Simulation summary

formula & symmetry & system & functional & remark & result \\
\hline
Sr$_{3}$AlO & Pm$\bar{3}$m & neutral strontium vacancy, 40-site supercell, all Δμ = 0 relative to the elemental phases & PBEsol & doubtful & formation energy E$_{f}$ 1.7 eV \\
Nb$_{4}$InC$_{2}$P & P$\bar{6}$m2 & - & HSE06 & doubtful: it includes the strain energy of another functional's geometry & formation energy from the elements -0.8 eV/atom \\
In3Ga4PAs6 & R3m & - & r2SCAN & - & cell parameter a 4.118 Å; lattice constant c 70.96 Å \\
MoP & P3m1 & molybdenum-site yttrium, 1-in-18 replacement & PBEsol & - & electronic density of states near the Fermi level (within about 0.4 eV) 0.419 states/eV per atom \\
Ca$_{2}$LaTaO$_{6}$ & R$\bar{3}$ & tantalum-site molybdenum, 1-in-7 replacement & CAM-B3LYP & - & calculated energy separation between the highest filled and lowest empty states 5.266 eV; M$_{tot}$ per cell 1 μB; maximum site-projected spin moment 0.609 μB \\
Ir$_{4}$Ni(10$\bar{1}$1) surface & R$\bar{3}$m & film thickness 9.3 Å & r²SCAN+rVV10 & - & work function φ 5.3 eV \\
Al$_{3}$P$_{2}$As & P2$_{1}$ & phosphorus-site silicon (site 2 of 2), 1-in-16 replacement & r2SCAN & - & ΔE$_{sub}$ 2.9 eV \\
CoPt3 & Pm-3m & Ni substituting for Co, 1 in 8 & HSE06 & doubtful: it includes the strain energy of another functional's geometry & ΔE$_{sub}$ 1.0 eV \\